Calculated properties

When substitutional Mg on Si sites at the (110) twin boundary of MnP-type NiSi (solute concentration at the boundary of 1 atom/0.68 nm²) is calculated with r²SCAN (remark: not checked against measurements), the minimum segregation energy over all sites, relative to a substitutional site in bulk NiSi (negative if bound) is -0.41 eV.